the reaction ZrCpCl3* + H* → ZrCpCl2* + HCl* on Si-terminated ZrSi2(021) (axes c < a < b) was studied in harmonic transition-state theory on r2SCAN+rVV10//rev-vdW-DF2 (remark: the same calculation in rev-vdW-DF2 missed its lab check on barriers; the barrier may be too low, as DFT didn't follow the whole path), where its log10 of the forward rate constant in s⁻¹ (200 °C, per site at unit coverages) equals -8.2, its log10 of the forward rate constant in s⁻¹ (300 °C, per site at unit coverages) equals -4.5, its log10 of the forward rate constant in s⁻¹ (400 °C, per site at unit coverages) equals -1.8 and its log10 of the backward rate constant in s⁻¹ (300 °C, per site at unit coverages) equals 4.4.
the reaction SiH2I2* → SiHI2* + H* on Ni/Si-terminated NiSi(111) precovered with 6.9 Cl per nm² (1.16 nm² cell) was studied in harmonic transition-state theory on rev-vdW-DF2 (remark: this method missed its lab check on clean surfaces' barriers; it may split as it lands), where its log10 of the forward rate constant in s⁻¹ (200 °C) equals 4.7, its log10 of the forward rate constant in s⁻¹ (300 °C) equals 6.1 and its log10 of the forward rate constant in s⁻¹ (400 °C) equals 7.1.
the reaction Ni(tmeda)Cl2* → NiCl2* + tmeda* on Al/Ni-terminated NiAl(110) precovered with 11.0 H per nm² (1.64 nm² cell, tmeda: tetramethylethylenediamine) was studied in harmonic transition-state theory on rev-vdW-DF2 (remark: this method missed its lab check on clean surfaces' barriers; only an estimate, as no saddle converged; may be too fast, as any rise to the separated fragments isn't counted), where its log10 of the forward rate constant in s⁻¹ (200 °C) equals 6.0, its log10 of the forward rate constant in s⁻¹ (300 °C) equals 7.2 and its log10 of the forward rate constant in s⁻¹ (400 °C) equals 8.1.
Within harmonic transition-state theory on optB88-vdW//rev-vdW-DF2, the reaction CH3CH2I* → CH3CHI* + H* on Ir(111) precovered with 11.6 F per nm² (1.03 nm² cell) (remark: the same calculation in rev-vdW-DF2 missed its lab check on clean surfaces' barriers) is found to have a log10 of the forward rate constant in s⁻¹ (200 °C) of 4.0, a log10 of the forward rate constant in s⁻¹ (300 °C) of 5.3, a log10 of the forward rate constant in s⁻¹ (400 °C) of 6.3 and a log10 of the backward rate constant in s⁻¹ (300 °C, per site at unit coverages) of 5.6.
Within harmonic transition-state theory on RPBE//rev-vdW-DF2, the reaction Mo(acac)3* → Mo(CH3C(O)CC(CH3)O)(acac)2* + H* on Mo(110) precovered with 9.1 O per nm² (1.75 nm² cell, acac: acetylacetonate) (remark: the barrier may be too high, as the path starts above the reactants' lowest state; may be too fast, as any rise to the separated fragments isn't counted; the reactant is unbound in this method, so this means little) is found to have a log10 of the forward rate constant in s⁻¹ (200 °C) of 5.4, a log10 of the forward rate constant in s⁻¹ (300 °C) of 6.8 and a log10 of the forward rate constant in s⁻¹ (400 °C) of 7.8.
Within harmonic transition-state theory on r2SCAN+rVV10//rev-vdW-DF2, the reaction SiH2Cl2* → SiH2Cl* + Cl* on Si-terminated TaSi2(10-12) precovered with 15.7 F per nm² (1.53 nm² cell) (remark: the same calculation in rev-vdW-DF2 missed its lab check on clean surfaces' barriers; the surface itself rearranges; the layer rearranges into a lower form than its reference; it may split as it lands; the layer has a lower arrangement that the search missed; counts from the reactant's rearranged layer; the top may be too high, as its layer is in a higher form than the reactant's; the search may have missed a lower arrangement of the layer; may include a further rebuilding of the surface) is found to have a log10 of the forward rate constant in s⁻¹ (200 °C) of -22.1, a log10 of the forward rate constant in s⁻¹ (300 °C) of -16.1 and a log10 of the forward rate constant in s⁻¹ (400 °C) of -12.0.
Within harmonic transition-state theory on rev-vdW-DF2, Si$_{2}$H$_{6}$* + F* → SiH$_{3}$SiH$_{2}$* + HF* on Ru(0001) predosed to 11.8 F per nm² (slab cell with a surface area of 1.02 nm²) (remark: this method missed its lab check on clean surfaces' barriers; it may split as it lands; only an estimate, as no saddle converged) is found to have a log10 of the forward rate constant in s⁻¹ (200 °C, per site at unit coverages) of 3.9, a log10 of the forward rate constant in s⁻¹ (300 °C, per site at unit coverages) of 5.5 and a log10 of the forward rate constant in s⁻¹ (400 °C, per site at unit coverages) of 6.7.
Within harmonic transition-state theory on r2SCAN+rVV10//rev-vdW-DF2, Rh(cod)* ⟶ Rh* + cod* over rhodium(100) (cod: 1,5-cyclooctadiene) (remark: the same calculation in rev-vdW-DF2 missed its lab check on barriers; the path may rise further; only an estimate, as no saddle converged) is found to have a log10 of the forward rate constant in s⁻¹ (200 °C) of -1.8, a log10 of the forward rate constant in s⁻¹ (300 °C) of 0.7, a log10 of the forward rate constant in s⁻¹ (400 °C) of 2.5 and a log10 of the backward rate constant in s⁻¹ (300 °C, per site at unit coverages) of 2.6.
Within harmonic transition-state theory on r2SCAN+rVV10//rev-vdW-DF2, the reaction Co(iPr-dad)2* → Co(iPr-dad)* + iPr-dad* on Co/Si-terminated CoSi(100) precovered with 15.4 Si per nm² (1.56 nm² cell, iPr-dad: 1,4-diisopropyl-1,4-diazabutadiene) (remark: the same calculation in rev-vdW-DF2 missed its lab check on clean surfaces' barriers; the surface itself rearranges; an adsorbed state may be short-lived; the barrier may be far too high, as the path may not begin at the reactant's lowest pose; the energy of spin polarization is rev-vdW-DF2's; the layer is metastable; only an estimate, as no saddle converged; the slab's lower magnetic state isn't used) is found to have a log10 of the forward rate constant in s⁻¹ (200 °C) of 8.0, a log10 of the forward rate constant in s⁻¹ (300 °C) of 8.6 and a log10 of the forward rate constant in s⁻¹ (400 °C) of 9.0.
Si$_{3}$H$_{8}$* dissociation into SiH$_{3}$SiHSiH$_{3}$* and H* on Si-terminated NiSi$_{2}$(111) with 8.7 preadsorbed Cl atoms per nm² (slab cell with a surface area of 1.15 nm²) was studied in harmonic transition-state theory on r2SCAN+rVV10//rev-vdW-DF2 (remark: the same calculation in rev-vdW-DF2 missed its lab check on clean surfaces' barriers; the surface itself rearranges), where its log10 of the forward rate constant in s⁻¹ (200 °C) equals -7.4, its log10 of the forward rate constant in s⁻¹ (300 °C) equals -4.1, its log10 of the forward rate constant in s⁻¹ (400 °C) equals -1.7, its log10 of the backward rate constant in s⁻¹ (300 °C, per site at unit coverages) equals 5.7 and its log10 of the reaction probability per collision from the gas (300 °C, if the layer doesn't block it) equals -17.4.
the reaction Hf(N(CH3)2)(NH3)(Cp)* → Hf(N(CH3)2)(NH2)(Cp)* + H* on Hf/N-terminated HfN(100) was studied in harmonic transition-state theory on optB88-vdW//rev-vdW-DF2 (remark: the same calculation in rev-vdW-DF2 missed its lab check on barriers; the barrier may be too low, as DFT didn't follow the whole path), where its log10 of the forward rate constant in s⁻¹ (200 °C) equals 9.1, its log10 of the forward rate constant in s⁻¹ (300 °C) equals 9.8, its log10 of the forward rate constant in s⁻¹ (400 °C) equals 10.3 and its log10 of the backward rate constant in s⁻¹ (300 °C, per site at unit coverages) equals -8.7.
the elementary step TiF$_{4}$(ads) + H(ads) → TiF$_{3}$(ads) + HF(ads) on Al-terminated Al$_{3}$Ti(110) at a precoverage of 17.1 H nm⁻² (slab cell with a surface area of 1.4 nm²) was studied in harmonic transition-state theory on rev-vdW-DF2 (remark: this method missed its lab check on clean surfaces' barriers; the layer rearranges into a higher form than its reference, and a lower one may exist; the search may have missed a lower arrangement of the layer; the barrier may be too low, as DFT didn't follow the whole path; a lower path may have been missed; a lower minimum lies just before the saddle; only an estimate, as no saddle converged; may be too fast, as any rise to the separated fragments isn't counted), where its log10 of the forward rate constant in s⁻¹ (200 °C, per site at unit coverages) equals -6.8, its log10 of the forward rate constant in s⁻¹ (300 °C, per site at unit coverages) equals -3.4 and its log10 of the forward rate constant in s⁻¹ (400 °C, per site at unit coverages) equals -1.0.
Within harmonic transition-state theory on rev-vdW-DF2, SiCl$_{3}$CH$_{3}$* → CH$_{3}$* + SiCl$_{3}$* on the Si/Ti-terminated C54-TiSi$_{2}$(131) surface, indexed with a < b < c (remark: this method missed its lab check on barriers; the path may rise further; only an estimate, as no saddle converged; further bonds break past the saddle) is found to have a log10 of the forward rate constant in s⁻¹ (200 °C) of 5.4, a log10 of the forward rate constant in s⁻¹ (300 °C) of 6.5, a log10 of the forward rate constant in s⁻¹ (400 °C) of 7.2, a log10 of the backward rate constant in s⁻¹ (300 °C, per site at unit coverages) of -2.1 and a log10 of the reaction probability per collision from the gas (300 °C) of -1.8.
the elementary step IrF$_{6}$* → IrF$_{5}$* + F* on IrAl(110) (Al/Ir termination, CH$_{3}$CH(CH$_{2}$)CH$_{3}$ precoverage 2.9 nm⁻²) (slab cell with a surface area of 1.02 nm²) was studied in harmonic transition-state theory on r2SCAN+rVV10//rev-vdW-DF2 (remark: the same calculation in rev-vdW-DF2 missed its lab check on clean surfaces' barriers; may be too fast, as any rise to the separated fragments isn't counted), where its log10 of the forward rate constant in s⁻¹ (200 °C) equals 11.0, its log10 of the forward rate constant in s⁻¹ (300 °C) equals 11.3 and its log10 of the forward rate constant in s⁻¹ (400 °C) equals 11.6.
Within harmonic transition-state theory on optB88-vdW//rev-vdW-DF2, the CF$_{3}$C(O)CHC(CF)O* → CF$_{2}$C(O)CHC(CF)O* + F* step on the (101) face of Al/Cu-terminated θ-CuAl$_{2}$ (remark: the same calculation in rev-vdW-DF2 missed its lab check on barriers) is found to have a log10 of the forward rate constant in s⁻¹ (200 °C) of 7.0, a log10 of the forward rate constant in s⁻¹ (300 °C) of 8.0, a log10 of the forward rate constant in s⁻¹ (400 °C) of 8.7 and a log10 of the backward rate constant in s⁻¹ (300 °C, per site at unit coverages) of 0.6.
Within harmonic transition-state theory on optB88-vdW//rev-vdW-DF2, the reaction Ti(N(CH3)2)2Cl2* + SiCl3* → Ti(N(CH3)2)2Cl* + SiCl4* on Si/Ti-terminated Ti5Si3(0001) (remark: the same calculation in rev-vdW-DF2 missed its lab check on barriers; the program warned about an electronic state; the barrier may be far too high, as the path may not begin at the reactant's lowest pose; further bonds break past the saddle) is found to have a log10 of the forward rate constant in s⁻¹ (200 °C, per site at unit coverages) of -5.6, a log10 of the forward rate constant in s⁻¹ (300 °C, per site at unit coverages) of -2.4, a log10 of the forward rate constant in s⁻¹ (400 °C, per site at unit coverages) of -0.2 and a log10 of the backward rate constant in s⁻¹ (300 °C, per site at unit coverages) of 6.0.
Within harmonic transition-state theory on r2SCAN+rVV10//rev-vdW-DF2, the reaction Al(N(CH3)2)3* → Al(N(CH3)2)2* + N(CH3)2* on Al/Sc-terminated Al3Sc(111) precovered with 6.9 Cl per nm² (2.03 nm² cell) (remark: the same calculation in rev-vdW-DF2 missed its lab check on clean surfaces' barriers; the layer rearranges into a higher form than its reference, and a lower one may exist; may be too fast, as any rise to the separated fragments isn't counted) is found to have a log10 of the forward rate constant in s⁻¹ (200 °C) of 6.8, a log10 of the forward rate constant in s⁻¹ (300 °C) of 7.8 and a log10 of the forward rate constant in s⁻¹ (400 °C) of 8.5.
Within harmonic transition-state theory on r2SCAN+rVV10//rev-vdW-DF2, Si$_{3}$H$_{8}$* → SiH$_{3}$SiHSiH$_{3}$* + H* over Si-terminated CoSi$_{2}$(111) in the presence of 3.4 acetylacetonate (acac) per nm² (1.49 nm² cell, acac: acetylacetonate) (remark: the same calculation in rev-vdW-DF2 missed its lab check on clean surfaces' barriers; the layer has a lower arrangement that the search missed; the barrier may be too high, as the path starts above the reactants' lowest state; the surface itself rearranges; the layer rearranges into a higher form than its reference, and a lower one may exist; the barrier may be too low, as DFT didn't follow the whole path) is found to have a log10 of the forward rate constant in s⁻¹ (200 °C) of 13.0, a log10 of the forward rate constant in s⁻¹ (300 °C) of 13.0, a log10 of the forward rate constant in s⁻¹ (400 °C) of 12.8 and a log10 of the reaction probability per collision from the gas (300 °C, if the layer doesn't block it) of -0.8.